Simulation summary

r²SCAN+D3(BJ) gives As3PSe6 (space group Cm) (remark: doubtful: the cell and its end members may not have kept one structure) an excess enthalpy over a mechanical mixture of C2/m P₂Se₃ and C2/m As₂Se₃ of 5.738 meV atom⁻¹.